DFT results

ZnThN2 (zinc thorium nitride) in No. 166 by r²SCAN → highest zone-centre line's slope with pressure 6.36 cm⁻¹ per GPa, highest zone-centre line's Grüneisen parameter 1.13, highest Raman-active line's slope with pressure 6.36 cm⁻¹ per GPa, least Grüneisen parameter of a zone-centre line above 50 cm⁻¹ -0.04, bulk modulus under hydrostatic pressure 132 GPa, highest vibration at Γ, without the longitudinal shift 743 cm⁻¹
RbInMo2O8 in R-3 by r²SCAN → highest zone-centre line's slope with pressure 3.77 cm⁻¹ per GPa, highest zone-centre line's Grüneisen parameter 0.05, highest Raman-active line's slope with pressure 3.77 cm⁻¹ per GPa, least Grüneisen parameter of a zone-centre line above 50 cm⁻¹ -0.08, bulk modulus under hydrostatic pressure 14 GPa, highest vibration at Γ, without the longitudinal shift 961 cm⁻¹
elpasolite-type K2NaGaF6 by GGA-PBEsol → highest zone-centre line's slope with pressure 10.41 cm⁻¹ per GPa, highest zone-centre line's Grüneisen parameter 0.90, highest Raman-active line's slope with pressure 10.41 cm⁻¹ per GPa, least Grüneisen parameter of a zone-centre line above 50 cm⁻¹ 0.39, bulk modulus under hydrostatic pressure 47 GPa, highest vibration at Γ, without the longitudinal shift 539 cm⁻¹
RbB6 in Pm-3m by r²SCAN → highest zone-centre line's slope with pressure 12.01 cm⁻¹ per GPa, highest zone-centre line's Grüneisen parameter 1.44, highest Raman-active line's slope with pressure 12.01 cm⁻¹ per GPa, least Grüneisen parameter of a zone-centre line above 50 cm⁻¹ -0.02, bulk modulus under hydrostatic pressure 139 GPa, highest vibration at Γ, without the longitudinal shift 1156 cm⁻¹
Li2PdGe (lithium palladium germanide) in No. 225 by r²SCAN → highest zone-centre line's slope with pressure 8.24 cm⁻¹ per GPa, highest zone-centre line's Grüneisen parameter 1.33, highest Raman-active line's slope with pressure 8.24 cm⁻¹ per GPa, least Grüneisen parameter of a zone-centre line above 50 cm⁻¹ 1.33, bulk modulus under hydrostatic pressure 69 GPa
ScRu2Si2 in I4/mmm by r²SCAN → highest zone-centre line's slope with pressure 6.24 cm⁻¹ per GPa, highest zone-centre line's Grüneisen parameter 2.35, highest Raman-active line's slope with pressure 6.24 cm⁻¹ per GPa, least Grüneisen parameter of a zone-centre line above 50 cm⁻¹ 0.62, bulk modulus under hydrostatic pressure 174 GPa, highest vibration at Γ, without the longitudinal shift 462 cm⁻¹
Ca2HfNF5 in Imm2 by r²SCAN → highest zone-centre line's slope with pressure 5.31 cm⁻¹ per GPa, highest zone-centre line's Grüneisen parameter 0.87, slope with pressure of the highest Raman-active line 5.31 cm⁻¹ per GPa, least Grüneisen parameter of a zone-centre line above 50 cm⁻¹ 0.48, bulk modulus under hydrostatic pressure 100 GPa, highest vibration at Γ, without the longitudinal shift 611 cm⁻¹
TiPtSi (titanium platinum silicide) in No. 216 by r²SCAN → highest zone-centre line's slope with pressure 3.20 cm⁻¹ per GPa, highest zone-centre line's Grüneisen parameter 1.95, highest Raman-active line's slope with pressure 3.20 cm⁻¹ per GPa, least Grüneisen parameter of a zone-centre line above 50 cm⁻¹ 1.95, bulk modulus under hydrostatic pressure 180 GPa, highest vibration at Γ, without the longitudinal shift 294 cm⁻¹
RbCdSb in P213 by r²SCAN → highest zone-centre line's slope with pressure 11.03 cm⁻¹ per GPa, highest zone-centre line's Grüneisen parameter 1.65, highest Raman-active line's slope with pressure 11.03 cm⁻¹ per GPa, least Grüneisen parameter of a zone-centre line above 50 cm⁻¹ -0.45, bulk modulus under hydrostatic pressure 22 GPa, highest vibration at Γ, without the longitudinal shift 148 cm⁻¹
Ho2ZnTiO6 (holmium zinc titanium oxide) in No. 11 by r²SCAN → highest zone-centre line's slope with pressure 5.00 cm⁻¹ per GPa, highest zone-centre line's Grüneisen parameter 1.32, highest Raman-active line's slope with pressure 5.00 cm⁻¹ per GPa, least Grüneisen parameter of a zone-centre line above 50 cm⁻¹ 0.82, bulk modulus under hydrostatic pressure 190 GPa, highest vibration at Γ, without the longitudinal shift 720 cm⁻¹
AcZnPO in No. 129 by r²SCAN → highest zone-centre line's slope with pressure 3.91 cm⁻¹ per GPa, highest zone-centre line's Grüneisen parameter 0.64, highest Raman-active line's slope with pressure 4.92 cm⁻¹ per GPa, least Grüneisen parameter of a zone-centre line above 50 cm⁻¹ 0.64, bulk modulus under hydrostatic pressure 74 GPa, highest vibration at Γ, without the longitudinal shift 450 cm⁻¹
Ni2H3 in P-3m1 by r²SCAN → highest zone-centre line's slope with pressure 6.52 cm⁻¹ per GPa, highest zone-centre line's Grüneisen parameter 1.05, highest Raman-active line's slope with pressure 6.52 cm⁻¹ per GPa, least Grüneisen parameter of a zone-centre line above 50 cm⁻¹ 1.05, bulk modulus under hydrostatic pressure 187 GPa, highest vibration at Γ, without the longitudinal shift 1161 cm⁻¹